Computed values

## UOSe(100) in #129, d_slab = 5.7 Å
PBEsol+SOC results
remark: doubtful
mean density of states in a window of roughly ±0.2 eV centred on EF: 1.603 states/eV per atom

## PtCu4Ga in P-3m1
DFT-PBEsol results
mean density of states in a window of roughly ±0.2 eV centred on EF: 0.335 states/eV per atom

## Fe5WSi4, (110) film, about 8 Å thick (on the ordered crystal's own axes)
DFT-HSE06 results
mean density of states in a window of roughly ±0.2 eV centred on EF: 0.296 states/eV per atom

## La3W2N6 in I4/mmm, (101) surface, 3.9 Å film
r2SCAN+SOC results
mean density of states in a window of roughly ±0.2 eV centred on EF: 0.360 states/eV per atom

## VPd2NiGe2(100) in #11, d_slab = 6.2 Å
DFT-r2SCAN results
mean density of states in a window of roughly ±0.2 eV centred on EF: 0.715 states/eV per atom

## Co2Pd3Ni4(001) in #12, d_slab = 5.5 Å
DFT-r2SCAN results
mean density of states in a window of roughly ±0.2 eV centred on EF: 0.866 states/eV per atom
electron spin polarization in an energy window around EF: -68.67 %
highest spin moment of any atom: 2.273 μ_B

## Mo3Co2NiSi3 in P3m1, (11-20) surface, 5.7 Å film
DFT-r2SCAN results
mean density of states in a window of roughly ±0.2 eV centred on EF: 0.767 states/eV per atom

## NiCu2(0001) in #164, d_slab = 6.1 Å
DFT (LDA) results
mean density of states in a window of roughly ±0.2 eV centred on EF: 0.691 states/eV per atom